Computed values

HSE06@PBE gives a two-dimensional structure of Ga2SeS [R3m] (3L) a calculated smallest direct gap of 2.131 eV.

DFT-r2SCAN predicts that a NiCu6(100) slab [C2/m] (slab thickness = 4.1 Å) has a mean distance to the nearest neighbour of 2.438 Å, a distance between the film's outermost nuclei of 3.286 Å and a shortest distance between two atoms of 2.413 Å.

DFT (LDA) gives a two-dimensional structure of rhombohedral graphite (C) (1L nanosheet) a cleavage energy of 0.14 J/m².

DFT-PBEsol gives a neutral Cu vacancy in Li2CuO2 [Immm] (supercell of 25 atoms) (remark: doubtful) a density of states within about 0.4 eV of the Fermi level of 0.279 states/eV per atom.

DFT-PBE predicts that SrCaMo2O8 [I-4] has a density of 4.346 g/cm³, a mean distance to the nearest neighbour of 1.911 Å, a lattice constant a of 5.371 Å, a lattice constant c of 11.86 Å and a mean distance from Mo to its 4 nearest neighbours of 1.785 Å.

DFT-r2SCAN predicts that a GaNbO4(110) slab [C2/m] (slab thickness = 3.6 Å) has an ionization energy of 7.84 eV.

RPBE gives Zr3TaC4 [Pm-3m] a density of states within about 0.4 eV of the Fermi level of 0.213 states/eV per atom.

DFT-PBEsol predicts that a H atom occupying an O lattice site (site 3 of 3) in Nb2O5 [Pbam] (on 1 of 20 sublattice sites) has a substitution energy of 4.45 eV.